Computed values

With DFT (PBEsol), we obtain for Ag3Ni2F7 in I4/mmm, no. 139 (at p = 16 GPa) a magnetic moment per atom of 0.3 Bohr magnetons per atom.
Calculations on Co3NiAl2 in Cm, no. 8 ((100)-plane biaxial strain: -1.6%) with r2SCAN meta-GGA yield a magnetic moment per atom of 0.8 Bohr magnetons per atom.
With r2SCAN meta-GGA, we obtain for NbV2Pb6 in C222 a magnetic moment per atom of 0.5 Bohr magnetons per atom.
Calculations on NaNdO2 in R-3m, no. 166 (at p = 3 GPa) with PBEsol+SOC yield a magnetic moment per atom of 0.7 Bohr magnetons per atom.